| formula | system | functional | remark | result |
|---|---|---|---|---|
| a-In–Ga–Zn–O with cation ratio In:Ga:Zn = 2:1:2 | O atom (neighbours Ga at 1.84 Å (which has 4 O), Zn at 1.99 Å (3 O), In at 2.14 Å (5 O); 2.62 Å from the defect) at an O vacancy with one H 2.3 Å away (charge -1; as H on metal; the missing O was bonded to 2 In and 1 Zn; the metals nearest to the vacant site are In at 1.6 Å, In at 1.8 Å, Zn at 2.3 Å, Zn at 2.8 Å and Zn at 3.3 Å) | HSE06 on r²SCAN geometries | such values missed their lab check; a learned potential made the glass; metals trap two of the electrons, and in HSE06 such forms are almost never as stable as charge +1 | ¹⁷O NMR quadrupolar coupling parameter C_Q 4.89 MHz; quadrupole asymmetry parameter η 0.82 |
| amorphous In-Zn oxide (In:Zn = 2:1) | O atom (bonded to 1 In and 2 Zn; 3.97 Å from the defect) at interstitial H (charge +1; as a hydroxyl; nearest metals In at 2.6 Å, In at 2.6 Å, In at 2.7 Å, Zn at 2.8 Å and Zn at 2.9 Å) | LAK on r²SCAN geometries | such values missed their lab check; a learned potential made the glass | ¹⁷O NMR quadrupolar coupling parameter C_Q 4.71 MHz |
| amorphous gallium zinc oxide with an atomic Ga:Zn ratio of 1:5 | O atom (bonded to 4 Zn; 3.20 Å from the defect) at an O vacancy holding two H (charge +2; as one H on metal and a hydroxyl; the missing O was bonded to 4 Zn; nearest metals Zn at 1.9 Å, Zn at 1.9 Å, Zn at 2.3 Å, Zn at 2.9 Å and Zn at 3.1 Å) | LAK on r²SCAN geometries | such values missed their lab check; a learned potential made the glass | ¹⁷O NMR quadrupolar coupling parameter C_Q 1.95 MHz |
| a-In–Ga–Zn–O with cation ratio In:Ga:Zn = 1:3:2 | O atom (bonded to 1 In, 1 Ga and 1 Zn; 3.26 Å from the defect) at interstitial H (charge +1; as a hydroxyl; nearest metals Ga at 2.3 Å, Zn at 2.4 Å, Zn at 2.5 Å, Zn at 2.7 Å and Ga at 2.9 Å) | HSE06 on r²SCAN geometries | such values missed their lab check; a learned potential made the glass; includes a lasting rearrangement of the glass | ¹⁷O NMR quadrupolar coupling parameter C_Q 6.64 MHz |
| amorphous indium gallium oxide with an atomic In:Ga ratio of 2:1 | O atom (bonded to 2 In and 1 Ga; 2.55 Å from the defect) at an O vacancy holding one H (charge -1; as H on metal; the missing O was bonded to 1 In and 2 Ga; nearest metals Ga at 1.8 Å, Ga at 2.0 Å, In at 2.4 Å, Ga at 2.8 Å and In at 3.1 Å) | LAK on r²SCAN geometries | such values missed their lab check; a learned potential made the glass; it may ionize in a larger cell; metals trap two of the electrons, and in HSE06 such forms are almost never as stable as charge +1 | ¹⁷O NMR quadrupolar coupling parameter C_Q 4.05 MHz |
| amorphous indium gallium oxide with an atomic In:Ga ratio of 1:5 | O atom (bonded to 1 In and 3 Ga at 1.87 to 2.60 Å), sample 6, generated by quenching, no defect introduced | HSE06 on r²SCAN geometries | such values missed their lab check; a learned potential made the glass | ¹⁷O NMR quadrupolar coupling parameter C_Q 5.41 MHz |
| amorphous gallium zinc oxide with an atomic Ga:Zn ratio of 5:1 | O atom (bonded to 3 Ga; 2.84 Å from the defect) at an O vacancy (charge +2; the missing O was bonded to 3 Ga and 1 Zn; nearest metals Zn at 2.3 Å, Ga at 2.4 Å, Ga at 2.5 Å, Ga at 2.6 Å and Ga at 3.2 Å) | r²SCAN | such values missed their lab check; a learned potential made the glass; includes a lasting rearrangement of the glass | ¹⁷O NMR quadrupolar coupling parameter C_Q 5.42 MHz; quadrupole asymmetry parameter η 0.45 |
| amorphous indium gallium oxide with an atomic In:Ga ratio of 3:1 | O atom (bonded to 3 In; 3.33 Å from the defect) at an O vacancy holding one H (charge +1; as H on metal; the missing O was bonded to 3 In and 1 Ga; nearest metals Ga at 2.0 Å, In at 2.1 Å, In at 2.2 Å, In at 2.4 Å and In at 3.6 Å) | LAK on r²SCAN geometries | such values missed their lab check; a learned potential made the glass | ¹⁷O NMR quadrupolar coupling parameter C_Q 5.15 MHz |
| amorphous In-Ga-Zn oxide (In:Ga:Zn = 10:1:1) | O atom (bonded to 3 In; to 4 In without the defect; 3.29 Å from the defect) at an O vacancy (charge +2; the missing O was bonded to 2 In and 1 Zn; nearest metals In at 2.4 Å, Zn at 2.5 Å, In at 2.6 Å, In at 3.3 Å and In at 3.6 Å) | HSE06 on r²SCAN geometries | such values missed their lab check; a learned potential made the glass; the structure isn't a minimum in HSE06; includes a lasting rearrangement of the glass | ¹⁷O NMR quadrupolar coupling parameter C_Q 5.72 MHz |
| amorphous gallium zinc oxide with an atomic Ga:Zn ratio of 1:2 | O atom (bonded to 4 Zn; 3.18 Å from the defect) at interstitial H (charge -1; as a hydroxyl; nearest metals Ga at 2.4 Å, Zn at 2.4 Å, Zn at 2.5 Å, Zn at 2.6 Å and Zn at 2.7 Å) | r²SCAN | such values missed their lab check; a learned potential made the glass; metals trap two of the electrons, and in HSE06 such forms are almost never as stable as charge +1 | ¹⁷O NMR quadrupolar coupling parameter C_Q 2.80 MHz; quadrupole asymmetry parameter η 0.57 |
| amorphous In-Ga-Zn oxide (In:Ga:Zn = 1:4:1) | O atom (bonded to 3 Ga; 3.02 Å from the defect) at interstitial H (charge +1; as a hydroxyl; nearest metals Ga at 2.4 Å, Ga at 2.4 Å, Ga at 2.8 Å, Zn at 2.9 Å and Ga at 3.0 Å) | LAK on r²SCAN geometries | such values missed their lab check; a learned potential made the glass; the sign means little, as η is near 1 | ¹⁷O NMR quadrupolar coupling parameter C_Q -2.99 MHz |
| a-In–Ga–Zn–O with cation ratio In:Ga:Zn = 5:1:3 | O atom (bonded to 2 In and 2 Zn; 2.68 Å from the defect) at interstitial H (charge -1; as a hydroxyl; nearest metals In at 2.5 Å, In at 2.5 Å, Zn at 2.5 Å, In at 2.6 Å and In at 2.7 Å) | r²SCAN | such values missed their lab check; a learned potential made the glass; it may ionize in a larger cell; metals trap two of the electrons, and in HSE06 such forms are almost never as stable as charge +1; includes a lasting rearrangement of the glass | ¹⁷O NMR quadrupolar coupling parameter C_Q -1.97 MHz; quadrupole asymmetry parameter η 0.50 |
| amorphous In-Zn oxide (In:Zn = 1:2) | O atom (neighbours In at 2.06 Å (which has 3 O), In at 2.19 Å (6 O), In at 2.20 Å (6 O); 1.71 Å from the defect) at an O vacancy with two H 4.1 and 4.2 Å away (charge 0; as two H on metals; the missing O was bonded to 4 In; the metals nearest to the vacant site are In at 2.3 Å, In at 2.6 Å, In at 2.6 Å, In at 2.8 Å and Zn at 3.0 Å) | HSE06 on r²SCAN geometries | such values missed their lab check; a learned potential made the glass | ¹⁷O NMR quadrupolar coupling parameter C_Q 4.70 MHz; quadrupole asymmetry parameter η 0.71 |
| amorphous indium gallium oxide with an atomic In:Ga ratio of 1:2 | O atom (bonded to 1 In and 3 Ga; to 3 Ga without the defect; 3.89 Å from the defect) at an O vacancy holding one H (charge -1; as H on metal; the missing O was bonded to 1 In and 3 Ga; nearest metals Ga at 1.7 Å, Ga at 1.9 Å, Ga at 2.2 Å, In at 2.5 Å and Ga at 3.4 Å) | LAK on r²SCAN geometries | such values missed their lab check; a learned potential made the glass; it may ionize in a larger cell; metals trap two of the electrons, and in HSE06 such forms are almost never as stable as charge +1 | ¹⁷O NMR quadrupolar coupling parameter C_Q 3.03 MHz |
| amorphous indium zinc oxide with an atomic In:Zn ratio of 1:5 | O atom (bonded to 1 In and 3 Zn; 3.78 Å from the defect) at interstitial H (charge +1; as a hydroxyl; nearest metals Zn at 2.3 Å, Zn at 2.3 Å, Zn at 2.6 Å, Zn at 2.6 Å and Zn at 2.7 Å) | r²SCAN | such values missed their lab check; a learned potential made the glass | ¹⁷O NMR quadrupolar coupling parameter C_Q 2.03 MHz; quadrupole asymmetry parameter η 0.14 |
| amorphous Ga2O3 | O atom (bonded to 4 Ga; 3.58 Å from the defect) at an O vacancy (charge +2; the missing O was bonded to 3 Ga; nearest metals Ga at 1.7 Å, Ga at 2.0 Å, Ga at 2.8 Å, Ga at 3.3 Å and Ga at 3.3 Å) | LAK on r²SCAN geometries | such values missed their lab check; a learned potential made the glass; includes a lasting rearrangement of the glass | ¹⁷O NMR quadrupolar coupling parameter C_Q 2.04 MHz |
| amorphous indium zinc oxide with an atomic In:Zn ratio of 5:1 | O atom (bonded to 3 In and 1 Zn; 3.03 Å from the defect) at an O vacancy holding one H (charge +1; as H on metal; the missing O was bonded to 3 In; nearest metals In at 1.9 Å, In at 2.0 Å, In at 2.1 Å, In at 3.6 Å and In at 3.7 Å) | LAK on r²SCAN geometries | such values missed their lab check; a learned potential made the glass | ¹⁷O NMR quadrupolar coupling parameter C_Q 1.30 MHz |
| amorphous gallium zinc oxide with an atomic Ga:Zn ratio of 1:1 | O atom (bonded to 2 Ga and 2 Zn at 1.89 to 2.28 Å) (the higher in coupling of 2 such), sample 4, generated by quenching, no defect introduced | r²SCAN | such values missed their lab check; a learned potential made the glass | ¹⁷O NMR quadrupolar coupling parameter C_Q 4.09 MHz; quadrupole asymmetry parameter η 0.72 |
| a-In–Ga–Zn–O with cation ratio In:Ga:Zn = 1:1:4 | O atom (bonded to 1 Ga and 2 Zn; 1.71 Å from the defect) at an O vacancy holding two H (charge +2; as one H on metal and a hydroxyl; the missing O was bonded to 2 In and 2 Zn; nearest metals In at 1.9 Å, Zn at 2.1 Å, Zn at 2.2 Å, Ga at 3.1 Å and In at 3.2 Å) | r²SCAN | such values missed their lab check; a learned potential made the glass | ¹⁷O NMR quadrupolar coupling parameter C_Q 4.77 MHz; quadrupole asymmetry parameter η 0.41 |
| a-In–Ga–Zn–O with cation ratio In:Ga:Zn = 3:2:1 | O atom (neighbours Ga at 1.93 Å (which has 4 O), In at 2.04 Å (4 O), In at 2.20 Å (5 O), In at 2.50 Å (5 O); 2.03 Å from the defect) at an O vacancy (charge +2; the missing O was bonded to 1 In, 1 Ga and 1 Zn; nearest metals Ga at 2.1 Å, Zn at 2.1 Å, In at 2.2 Å, Ga at 3.1 Å and Ga at 3.3 Å) | HSE06 on r²SCAN geometries | such values missed their lab check; a learned potential made the glass | ¹⁷O NMR quadrupolar coupling parameter C_Q 2.52 MHz; quadrupole asymmetry parameter η 0.56 |
| amorphous In-Zn oxide (In:Zn = 1:3) | O atom (bonded to 2 In and 2 Zn at 1.93 to 2.24 Å), defect-free, quenched sample 6 | HSE06 on r²SCAN geometries | such values missed their lab check; a learned potential made the glass | ¹⁷O NMR quadrupolar coupling parameter C_Q 1.13 MHz |
| a-In–Ga–Zn–O with cation ratio In:Ga:Zn = 2:1:3 | O atom (bonded to 2 In, 1 Ga and 1 Zn; 2.78 Å from the defect) at an O vacancy holding two H (charge +2; as one H on metal and a hydroxyl; the missing O was bonded to 2 In and 2 Zn; nearest metals In at 2.1 Å, In at 2.2 Å, Zn at 2.6 Å, Zn at 3.1 Å and Zn at 3.2 Å) | HSE06 on r²SCAN geometries | such values missed their lab check; a learned potential made the glass | ¹⁷O NMR quadrupolar coupling parameter C_Q -2.57 MHz |
| amorphous gallium zinc oxide with an atomic Ga:Zn ratio of 2:1 | O atom (bonded to 2 Ga and 2 Zn; to 2 Ga and 1 Zn without the defect; 2.57 Å from the defect) at an O vacancy (charge +2; the missing O was bonded to 2 Ga and 1 Zn; nearest metals Ga at 2.0 Å, Ga at 2.3 Å, Zn at 2.5 Å, Ga at 3.1 Å and Ga at 3.4 Å) | r²SCAN | such values missed their lab check; a learned potential made the glass; includes a lasting rearrangement of the glass; the sign means little, as η is near 1 | ¹⁷O NMR quadrupolar coupling parameter C_Q 2.91 MHz; quadrupole asymmetry parameter η 0.92 |
| amorphous In-Ga-Zn oxide (In:Ga:Zn = 2:3:1) | O atom (bonded to 3 In and 1 Zn at 1.94 to 2.26 Å), defect-free, quenched sample 3 | r²SCAN | such values missed their lab check; a learned potential made the glass | ¹⁷O NMR quadrupolar coupling parameter C_Q -0.91 MHz; quadrupole asymmetry parameter η 0.56 |
| a-In–Ga–Zn–O with cation ratio In:Ga:Zn = 4:1:1 | O atom (bonded to 3 In and 1 Zn; 2.37 Å from the defect) at an O vacancy holding two H (charge 0; as two H on metals; the missing O was bonded to 3 In; nearest metals In at 2.1 Å, In at 2.2 Å, In at 2.2 Å, In at 3.0 Å and In at 3.4 Å) | HSE06 on r²SCAN geometries | such values missed their lab check; a learned potential made the glass; the sign means little, as η is near 1 | ¹⁷O NMR quadrupolar coupling parameter C_Q 2.60 MHz |
| a-InGaZnO$_{4}$ | O atom (bonded to 1 In, 1 Ga and 1 Zn; 3.28 Å from the defect) at an O vacancy holding one H (charge -1; as H on metal; the missing O was bonded to 2 In, 1 Ga and 1 Zn; nearest metals In at 1.8 Å, Zn at 1.9 Å, Ga at 2.3 Å, In at 2.6 Å and Zn at 3.0 Å) | LAK on r²SCAN geometries | such values missed their lab check; a learned potential made the glass; it may ionize in a larger cell; metals trap two of the electrons, and in HSE06 such forms are almost never as stable as charge +1 | ¹⁷O NMR quadrupolar coupling parameter C_Q 3.64 MHz |
| a-In–Ga–Zn–O with cation ratio In:Ga:Zn = 5:1:6 | O atom (bonded to 2 In and 1 Ga; 3.90 Å from the defect) at interstitial H (charge -1; as H on metal; nearest metals In at 1.8 Å, Ga at 2.2 Å, Zn at 2.6 Å, Zn at 2.7 Å and Ga at 2.9 Å) | HSE06 on r²SCAN geometries | such values missed their lab check; a learned potential made the glass; usually not the lowest form at this charge | ¹⁷O NMR quadrupolar coupling parameter C_Q 5.31 MHz |
| a-In$_{2}$O$_{3}$ | O atom (bonded to 4 In at 2.13 to 2.24 Å), sample 6, generated by quenching, no defect introduced | HSE06 on r²SCAN geometries | such values missed their lab check; a learned potential made the glass | ¹⁷O NMR quadrupolar coupling parameter C_Q -3.19 MHz |
| amorphous In-Ga-Zn oxide (In:Ga:Zn = 1:3:6) | O atom (bonded to 2 In, 1 Ga and 1 Zn; 2.82 Å from the defect) at an O vacancy with one H 2.4 Å away (charge -1; as H on metal; the missing O was bonded to 2 In, 1 Ga and 1 Zn; the metals nearest to the vacant site are In at 1.7 Å, Ga at 1.9 Å, Zn at 2.3 Å, In at 2.6 Å and Zn at 3.4 Å) | HSE06 on r²SCAN geometries | such values missed their lab check; a learned potential made the glass; it may ionize in a larger cell; metals trap two of the electrons, and in HSE06 such forms are almost never as stable as charge +1 | ¹⁷O NMR quadrupolar coupling parameter C_Q -2.16 MHz |
| a-In–Ga–Zn–O with cation ratio In:Ga:Zn = 1:2:1 | O atom (bonded to 1 Ga and 2 Zn at 1.82 to 1.93 Å) (the lower in coupling of 2 such), sample 6, generated by quenching, no defect introduced | HSE06 on r²SCAN geometries | such values missed their lab check; a learned potential made the glass | ¹⁷O NMR quadrupolar coupling parameter C_Q 4.93 MHz |
| amorphous indium gallium oxide with an atomic In:Ga ratio of 1:1 | O atom (bonded to 1 In and 2 Ga; 3.07 Å from the defect) at an O vacancy (charge +2; the missing O was bonded to 3 In and 1 Ga; nearest metals In at 2.0 Å, In at 2.1 Å, Ga at 2.3 Å, In at 2.5 Å and Ga at 3.3 Å) | r²SCAN | such values missed their lab check; a learned potential made the glass; the sign means little, as η is near 1 | ¹⁷O NMR quadrupolar coupling parameter C_Q 3.77 MHz; quadrupole asymmetry parameter η 0.92 |
| amorphous In-Ga-Zn oxide (In:Ga:Zn = 3:1:2) | O atom (bonded to 1 In, 1 Ga and 2 Zn; 3.62 Å from the defect) at an O vacancy (charge +2; the missing O was bonded to 2 In and 1 Zn; nearest metals Zn at 2.2 Å, In at 2.6 Å, In at 2.6 Å, Zn at 2.9 Å and In at 3.1 Å) | HSE06 on r²SCAN geometries | such values missed their lab check; a learned potential made the glass | ¹⁷O NMR quadrupolar coupling parameter C_Q 3.48 MHz |